First-principles data

With LAK ΔSCF on r²SCAN geometries, we obtain for an In atom (neighbours O at 2.06, 2.09, 2.12 and 2.22 Å; H at 1.82 Å; nearest metal In at 3.20 Å; 1.82 Å from the defect) at an O vacancy holding two H (charge 0; as one H on metal and a hydroxyl; the missing O was bonded to 3 In; nearest metals In at 2.0 Å, In at 2.1 Å, In at 2.3 Å, Zn at 3.0 Å and Zn at 3.2 Å) in amorphous InGaZnO4 (remark: not checked against measurements; a learned potential made the glass; it may ionize in a larger cell; includes a lasting rearrangement of the glass) an E_B(In 3d) − ⟨E_B(In 3d, defect-free film)⟩ of -0.14 eV.